Calculated properties

Fe2IrPt (space group I4/mmm) | DFT-r2SCAN | EFG V_zz (Ir): 5.58 ×10²¹ V/m² | EFG asymmetry parameter η at the Ir site: 0.00 | Ir quadrupolar coupling constant C_Q (absolute value): 110 MHz | frequency of the uppermost Ir NQR line: 55.1 MHz
hexagonal Tm₅Pt₃ (space group P6₃/mcm) | DFT-r2SCAN | EFG V_zz (Pt): 7.23 ×10²¹ V/m² | EFG asymmetry parameter η at the Pt site: 0.76
trigonal LaScPt₂Sn₂ (space group P-3m1) | DFT-r2SCAN | EFG V_zz (Pt): 17.9 ×10²¹ V/m² | EFG asymmetry parameter η at the Pt site: 0.00
tetragonal SrPtAuSn₂ (space group P4/nmm) | DFT-r2SCAN | EFG V_zz (Au): -4.59 ×10²¹ V/m² | EFG asymmetry parameter η at the Au site: 0.00 | Au quadrupolar coupling constant C_Q (absolute value): 60.8 MHz | frequency of the uppermost Au NQR line: 30.4 MHz
monoclinic Pt₂AlSn (space group P2₁/m) | DFT-r2SCAN | EFG V_zz (Pt): -24.1 ×10²¹ V/m² | EFG asymmetry parameter η at the Pt site: 0.21
hexagonal Zr₃Rh₂PtZn₃ (space group P-62m) | DFT-r2SCAN | EFG V_zz (Pt): 13.7 ×10²¹ V/m² | EFG asymmetry parameter η at the Pt site: 0.00
orthorhombic Sc₂IrPdGa₄ (space group Amm2) | DFT-r2SCAN | EFG V_zz (Ir): 11.9 ×10²¹ V/m² | EFG asymmetry parameter η at the Ir site: 0.13 | Ir quadrupolar coupling constant C_Q (absolute value): 235 MHz | frequency of the uppermost Ir NQR line: 118 MHz
NiRh4Ir4 (space group I4/mmm) | DFT-r2SCAN | EFG V_zz (Ni): 0.14 ×10²¹ V/m² | Ni quadrupolar coupling constant C_Q (absolute value): 0.545 MHz | frequency of the uppermost Ni NQR line: 0.273 MHz
tetragonal YIrIn₄Ga (space group P4/mmm) | DFT-r2SCAN | EFG V_zz (Ir): 5.09 ×10²¹ V/m² | EFG asymmetry parameter η at the Ir site: 0.00 | Ir quadrupolar coupling constant C_Q (absolute value): 100 MHz | frequency of the uppermost Ir NQR line: 50.2 MHz
orthorhombic Nb₃Mo₂Ir (space group Cmmm) | DFT-r2SCAN | EFG V_zz (Ir): 24.0 ×10²¹ V/m² | EFG asymmetry parameter η at the Ir site: 0.13
tetragonal Fe₃Ir₂Pt (space group P4/mmm) | DFT-r2SCAN | EFG V_zz (Ir): 9.83 ×10²¹ V/m² | EFG asymmetry parameter η at the Ir site: 0.00 | Ir quadrupolar coupling constant C_Q (absolute value): 194 MHz | frequency of the uppermost Ir NQR line: 97.0 MHz | EFG V_zz (Pt): 8.80 ×10²¹ V/m² | EFG asymmetry parameter η at the Pt site: 0.00
orthorhombic CaYAuTe₂Se (space group Cmcm) | r2SCAN+rVV10 | EFG V_zz (Au): -6.36 ×10²¹ V/m² | EFG asymmetry parameter η at the Au site: 0.88 | Au quadrupolar coupling constant C_Q (absolute value): 84.2 MHz | frequency of the uppermost Au NQR line: 47.2 MHz
WFeRhIr (space group I-4m2) | DFT-r2SCAN | EFG V_zz (W): -1.69 ×10²¹ V/m²
orthorhombic La₅PtSb₂ (space group Pbam) | r2SCAN+rVV10 | EFG V_zz (Pt): 9.97 ×10²¹ V/m² | EFG asymmetry parameter η at the Pt site: 0.28
trigonal SrCoIrO₆ (space group P312) | r2SCAN+U | EFG V_zz (Ir): 16.1 ×10²¹ V/m² | EFG asymmetry parameter η at the Ir site: 0.67 | Ir quadrupolar coupling constant C_Q (absolute value): 317 MHz | frequency of the uppermost Ir NQR line: 170 MHz
orthorhombic Y₄AuC₂ (space group Cmcm) | DFT-r2SCAN | EFG V_zz (Au): -14.2 ×10²¹ V/m² | EFG asymmetry parameter η at the Au site: 0.84 | Au quadrupolar coupling constant C_Q (absolute value): 188 MHz | frequency of the uppermost Au NQR line: 105 MHz